{"compound": "am-InGaZnO4", "system": "In atom (neighbours O at 2.10, 2.17, 2.19, 2.21, 2.25 and 2.34 Å; nearest metal Ga at 2.97 Å; 4.35 Å from the defect) at an O vacancy (charge +1; the missing O was bonded to 1 Ga and 2 Zn; nearest metals Ga at 1.7 Å, Zn at 2.1 Å, Zn at 2.4 Å, Ga at 3.2 Å and Ga at 3.4 Å)", "method": "HSE06 on r2SCAN geometries", "remark": "a learned potential made the glass; it may ionize in a larger cell; this form is never the stable one in HSE06", "local s spin magnetization inside the PAW sphere [electrons]": 0.002, "spin-up minus spin-down p occupancy of the atom's PAW sphere [electrons]": 0.000, "d-orbital spin population in the atom's PAW sphere [electrons]": 0.000}